HSE06 (relaxed in HSE06) gives O interstitial in amorphous InGaZnO₄ (Fermi energy at EC, chemical potential set by ½O₂) (remark: a learned potential made the glass; not checked against measurements, and a related check on crystals missed) a site-to-site variation (standard deviation) of ΔHf for the defect with charge 0 of 0.20 eV, a site-to-site variation (standard deviation) of ΔHf for the defect with charge -1 of 0.29 eV and a site-to-site variation (standard deviation) of ΔHf for the defect with charge -2 of 0.31 eV.